La2PtSe [P63/mmc, no. 194] by rev-vdW-DF2 (remark: doubtful: it includes the strain energy of another functional's geometry) => E_form -1.5 eV atom⁻¹
USb2 [P4/nmm, no. 129], substitutional P on the Sb site (5-fold site), 1-in-16 replacement by TASK (remark: doubtful: the result may have an error that comes from the set-up or the analysis) => total spin magnetic moment of the cell 0.144 μ_B
Ag3Cu [P4/nmm], (100) surface, 8.5 Å film by DFT (r2SCAN) => mean distance to the closest neighbouring atom 2.678 Å, slab thickness d between the centres of the outermost atoms 7.213 Å, minimum nearest-neighbour distance 2.400 Å
ordered Sc0.25Ga0.5Al0.25N [Amm2, no. 38], substitutional P on the N site (next to 1 Al, 2 Ga and 1 Sc), 1-in-16 replacement by HISS => calculated max. energy gap near E_F 3.610 eV, calculated gap between the highest occupied and lowest unoccupied levels 3.610 eV
RuCo2GeSi2 [P4mm, no. 99] by TASK => net magnetic moment μ 0.3 μB/atom
MnFe2C [P21/c, no. 14] by DFT (PBEsol) (remark: doubtful) => excess enthalpy over a mechanical mixture of Pnma Mn3C and Pnma Fe3C 14.94 meV atom⁻¹
ScRuPtSn [I-4m2], (100) surface, 10.7 Å film by hybrid DFT (HSE06) => calculated E_g 0.0 eV
CdZn2STe2 [P3m1, no. 156], neutral Zn monovacancy (next to 4 Te), 24-atom supercell, referenced to the pure elements by PET-OMat-S (machine-learned potential) => formation enthalpy 2.2 eV
MnI4 [P-1, no. 2], substitutional Re on the Mn site, 1-in-6 replacement by rVV10 (remark: doubtful: the moment doesn't fit the electron count, so bands are partly filled on this k-mesh) => calculated gap between the highest occupied and lowest unoccupied levels 0.000 eV
Y3GaO [Cmcm] by TASK => calculated E_g 0.0 eV
PuNiC2 [Amm2, no. 38], (010) face, 4.5 Å thick layer by PBEsol+SOC => net magnetic moment μ 1.2 μB/atom
Zr3Zn3N [Fd-3m, no. 227], substitutional Sn on the Zn site (6-fold site), 1-in-12 replacement by DFT (r2SCAN) => lattice parameter a 12.16 Å, mean dopant-site bond length (CN = 6) 2.739 Å, relative change in volume per atom 1.958 %
BaCoF6 [R-3m, no. 166], (11-20) face, 3.6 Å thick layer by r2SCAN+rVV10 => largest local spin magnetic moment μ_spin 3.463 μ_B
wolframite-type InVO4 by PBEsol+U => calculated E_g 2.0 eV
Mg4Hf2Ti2P3N5 [P1, no. 1] by DFT (r2SCAN) => theoretical density 5.087 g/cc, mean distance to the closest neighbouring atom 2.090 Å, lattice parameter a 6.579 Å, lattice constant b 6.784 Å, c-axis lattice parameter 6.791 Å, mean bond length at the N site for 6-fold coordination 2.418 Å
Ag4CdGe2S7 [Cc, no. 9], substitutional Pb on the Ge site (site 2 of 2), 1-in-4 replacement by DSH+SOC => calculated gap between the highest occupied and lowest unoccupied levels 1.622 eV
CoPt4 [I4/m, no. 87], (110) face, 4.3 Å thick layer by PET-OMat-S (machine-learned potential) => E_surf 2.2 J m⁻²
CuCd2GaTe4 [I-42m] by vdW-DF2 => calculated gap between the highest occupied and lowest unoccupied levels 0.185 eV
Fe5PtPd4 [P4/mmm, no. 123], (110) face, 7.6 Å thick layer by DFT (r2SCAN) => mean distance to the closest neighbouring atom 2.599 Å, slab thickness d between the centres of the outermost atoms 5.787 Å, minimum nearest-neighbour distance 2.566 Å
G-phase MnAl12 by WC => near-Fermi-level density of states (DOS, window half-width ≈ 0.4 eV) 0.295 states/eV per atom
Zr2Pt2AlBi [I-42d, no. 122] by optB88-vdW => electron band mass 0.74 m₀
Sr2Pd4AuGa3 [P-4m2, no. 115], neutral Sr monovacancy, calculated in a cell of 30 atoms by EV93 => near-Fermi-level density of states (DOS, window half-width ≈ 0.4 eV) 0.419 states/eV per atom
β-As2Te3 [R-3m, no. 166], nanosheet, 3 layers thick by HSE06+D3 => electron affinity 4.3 eV
La5Ru2Ga [Fmmm], Y substituting for La (site 1 of 3), 1 in 20 by hybrid DFT (HSE06) => ΔE_sub -0.1 eV